Calculated properties

Cmcm Y3Ge4(001) on Fm-3m Xe(111)
functional: r2SCAN+rVV10
remark: this method failed a lab check: work of separation
work of separation: 0.21 J/m²